Ba2MgGa4Ge3 (space group P-4m2) | r²SCAN | barium 5p occupation number per atom: 5.9 | band center ε_5p − E_F of occupied Ba states: -14.06 eV | gallium 4s occupation number per atom: 1.3 | band center ε_4s − E_F of occupied Ga states: -6.24 eV | gallium 4p occupation number per atom: 2.4 | band center ε_4p − E_F of occupied Ga states: -3.35 eV
Mg5Rh6Al (space group Immm) | r²SCAN | rhodium 4d occupation number per atom: 8.8 | band center ε_4d − E_F of occupied Rh states: -1.89 eV | aluminum 3p occupation number per atom: 2.3 | band center ε_3p − E_F of occupied Al states: -3.33 eV
Rb2GdIrO6 (space group Fm-3m) | r²SCAN | iridium 5d occupation number per atom: 5.9 | band center ε_5d − E_F of occupied Ir states: -5.73 eV | oxygen 2p occupation number per atom: 4.9 | band center ε_2p − E_F of occupied O states: -2.66 eV
La5AuAl19 (space group I4mm) | r²SCAN | lanthanum 5d occupation number per atom: 2.3 | band center ε_5d − E_F of occupied La states: -2.47 eV | lanthanum 4f occupation number per atom: 0.2 | band center ε_4f − E_F of occupied La states: -1.43 eV | gold 5d occupation number per atom: 9.5 | band center ε_5d − E_F of occupied Au states: -5.94 eV
KNpS3 (space group Pm-3m) | r2SCAN+rVV10 | potassium 3p occupation number per atom: 6.0 | band center ε_3p − E_F of occupied K states: -13.51 eV | neptunium 6d occupation number per atom: 2.7 | neptunium 5f occupation number per atom: 3.9 | band center ε_5f − E_F of occupied Np states: -1.52 eV | sulfur 3p occupation number per atom: 4.4
BaPt5Sn3 (space group Cmcm) | r²SCAN | tin 5p occupation number per atom: 2.8 | band center ε_5p − E_F of occupied Sn states: -3.81 eV
RhTe6Br3 (space group R-3c) | r2SCAN+rVV10 | bromine 4p occupation number per atom: 5.4 | centroid of the occupied Br 4p PDOS (E_VBM = 0): -2.19 eV
Rb3KAg2P2 (space group Pm) | r2SCAN+rVV10 | phosphorus 3p occupation number per atom: 4.6 | centroid of the occupied P 3p PDOS (E_VBM = 0): -1.08 eV
La8Rh3Pt2 (space group C2/m) | r²SCAN | lanthanum 5d occupation number per atom: 2.0 | band center ε_5d − E_F of occupied La states: -1.99 eV | lanthanum 4f occupation number per atom: 0.2 | band center ε_4f − E_F of occupied La states: -2.38 eV | rhodium 4d occupation number per atom: 8.3 | band center ε_4d − E_F of occupied Rh states: -2.76 eV
RhAs4 (space group P2_1/c) | r²SCAN | rhodium 4d occupation number per atom: 8.2 | band center ε_4d − E_F of occupied Rh states: -3.10 eV | arsenic 4s occupation number per atom: 1.7 | band center ε_4s − E_F of occupied As states: -11.48 eV | arsenic 4p occupation number per atom: 3.3 | band center ε_4p − E_F of occupied As states: -4.19 eV
Sb2TeCl (space group R-3m) | r2SCAN+rVV10 | antimony 5s occupation number per atom: 1.9 | centroid of the occupied Sb 5s PDOS (E_VBM = 0): -8.92 eV | antimony 5p occupation number per atom: 2.8 | centroid of the occupied Sb 5p PDOS (E_VBM = 0): -3.49 eV | tellurium 5s occupation number per atom: 1.9 | centroid of the occupied Te 5s PDOS (E_VBM = 0): -11.96 eV
BaB4S7 (space group Pmn2_1) | r²SCAN | barium 5p occupation number per atom: 6.0 | centroid of the occupied Ba 5p PDOS (E_VBM = 0): -11.89 eV | boron 2p occupation number per atom: 2.3 | sulfur 3p occupation number per atom: 4.4 | centroid of the occupied S 3p PDOS (E_VBM = 0): -3.04 eV
Cr2S2IBr (space group Pmm2) | r2SCAN+rVV10 | bromine 4p occupation number per atom: 5.4 | centroid of the occupied Br 4p PDOS (E_VBM = 0): -2.82 eV
RbPdF4 (space group C2/c) | r²SCAN | rubidium 4p occupation number per atom: 6.0 | centroid of the occupied Rb 4p PDOS (E_VBM = 0): -8.89 eV | palladium 4d occupation number per atom: 7.9 | centroid of the occupied Pd 4d PDOS (E_VBM = 0): -2.86 eV | fluorine 2p occupation number per atom: 5.6 | centroid of the occupied F 2p PDOS (E_VBM = 0): -3.72 eV
K2HBO2 (space group Cmc2_1) | r²SCAN | potassium 3p occupation number per atom: 6.0 | centroid of the occupied K 3p PDOS (E_VBM = 0): -12.50 eV | hydrogen 1s occupation number per atom: 1.1 | centroid of the occupied H 1s PDOS (E_VBM = 0): -3.12 eV | boron 2p occupation number per atom: 1.4 | centroid of the occupied B 2p PDOS (E_VBM = 0): -3.64 eV
La4CO2S (space group P2/m) | r²SCAN | lanthanum 5d occupation number per atom: 1.7 | band center ε_5d − E_F of occupied La states: -2.79 eV | lanthanum 4f occupation number per atom: 0.2 | band center ε_4f − E_F of occupied La states: -2.57 eV | carbon 2p occupation number per atom: 3.1 | band center ε_2p − E_F of occupied C states: -1.45 eV